Computed values

[HSE06] O-site vacancy in a low-density amorphous InGaZnO4 model (5.24 g/cm³), mean value over samples (remark: a learned potential made the glass; not checked against measurements; the RPA puts such levels lower in energy): transition level below conduction band (+2/0, between each charge's most stable site) = 0.01 eV